Computed values

NbOI2-structured NbOI2 in the monolayer limit, at +2% biaxial strain, uniform polarization reversal at fixed lattice, s is the path length over all atoms
functional: r2SCAN+rVV10
remark: not checked against measurements
energy relative to the start at s = 0.07 Å: 5.3 meV per 8-atom cell
energy relative to the start at s = 0.13 Å: 37.0 meV per 8-atom cell
energy relative to the start at s = 0.21 Å: 68.7 meV per 8-atom cell
energy relative to the start at s = 0.31 Å: 25.8 meV per 8-atom cell
energy relative to the start at s = 0.38 Å: 9.9 meV per 8-atom cell